Task: estimate the RPBE//rev-vdW-DF2 result for HF on F-precovered Rh(111) (9.9 F/nm²) (surface cell area 1.01 nm²) (remark: the same calculation in rev-vdW-DF2 missed its lab check on clean surfaces; an adsorbed state may be short-lived).
Answer: adsorption energy (negative if bound) -0.22 eV

Task: estimate the HSE06-D3(BJ)//r2SCAN+rVV10 result for the reaction Cr* + CH3COOH(g) → Cr(CH3COO)* + H* (on O) at a top Cr atom (originally bonded to 5 O) on bare Cr2O3(01-12) (1.32 nm² cell) (remark: not checked against measurements).
Answer: reaction energy of the ligand's uptake -2.64 eV

Task: estimate the GGA-PBEsol result for randomly placed Mg atoms on Mo sites in Mo (space group Im-3m) (6.0 per 100 lattice sites).
Answer: density of states at the Fermi level 0.57 states/(eV atom)

Q: What does LAK on r2SCAN geometries give for an O atom (bonded to 1 In, 1 Ga and 2 Zn; 2.44 Å from the defect) at an O vacancy (charge +2; the missing O was bonded to 1 In and 2 Ga; nearest metals In at 2.3 Å, Ga at 2.3 Å, Ga at 2.4 Å, In at 2.9 Å and In at 3.4 Å) in amorphous InGaZnO_x (In/Ga/Zn molar ratio 3/2/1) (remark: such values missed their lab check; a learned potential made the glass; includes a lasting rearrangement of the glass)?
A: The quadrupole coupling C_Q of ¹⁷O is -3.75 MHz.